Computed values

At the r²SCAN level, Ba2GeO2S2 [P2_1/m] shows a bulk modulus K of 44 GPa.